{"formula": "a-GaZnO (Ga:Zn = 1:5)", "case": "O atom (bonded to 1 Ga and 3 Zn; 3.49 Å from the defect) at an O vacancy holding one H (charge -1; as H on metal; the missing O was bonded to 4 Zn; nearest metals Zn at 1.7 Å, Zn at 2.1 Å, Zn at 2.2 Å, Zn at 2.7 Å and Ga at 3.1 Å)", "xc": "r2SCAN meta-GGA", "remark": "such values missed their lab check; a learned potential made the glass; it may ionize in a larger cell; metals trap two of the electrons, and in HSE06 such forms are almost never as stable as charge +1; the sign means little, as η is near 1", "nuclear quadrupole coupling constant C_Q of ¹⁷O [MHz]": -1.71, "electric field gradient asymmetry parameter": 0.96}
{"formula": "a-InZnO (In:Zn = 1:3)", "case": "O atom (bonded to 1 In and 3 Zn; 3.30 Å from the defect) at an O vacancy (charge 0; the missing O was bonded to 1 In and 3 Zn; nearest metals Zn at 1.7 Å, In at 1.9 Å, Zn at 2.1 Å, Zn at 2.4 Å and Zn at 3.2 Å)", "xc": "LAK on r2SCAN geometries", "remark": "such values missed their lab check; a learned potential made the glass; it may ionize in a larger cell", "nuclear quadrupole coupling constant C_Q of ¹⁷O [MHz]": -2.37}
{"formula": "amorphous InGaZnO₄", "case": "O atom (bonded to 3 In; 3.96 Å from the defect) at interstitial H (charge -1; as a hydroxyl; nearest metals Zn at 2.3 Å, Ga at 2.3 Å, In at 2.6 Å, Ga at 2.7 Å and Ga at 3.2 Å)", "xc": "HSE06 on r2SCAN geometries", "remark": "such values missed their lab check; a learned potential made the glass; it may ionize in a larger cell; metals trap two of the electrons, and in HSE06 such forms are almost never as stable as charge +1; includes a lasting rearrangement of the glass; the sign means little, as η is near 1", "nuclear quadrupole coupling constant C_Q of ¹⁷O [MHz]": 4.89}
{"formula": "a-GaZnO (Ga:Zn = 5:1)", "case": "O atom (bonded to 1 Ga and 2 Zn; to 2 Ga and 2 Zn without the defect; 2.67 Å from the defect) at an O vacancy holding two H (charge +2; as one H on metal and a hydroxyl; the missing O was bonded to 2 Ga and 2 Zn; nearest metals Ga at 1.8 Å, Zn at 2.2 Å, Ga at 2.3 Å, Zn at 2.5 Å and Ga at 3.2 Å)", "xc": "r2SCAN meta-GGA", "remark": "such values missed their lab check; a learned potential made the glass", "nuclear quadrupole coupling constant C_Q of ¹⁷O [MHz]": -4.35, "electric field gradient asymmetry parameter": 0.88}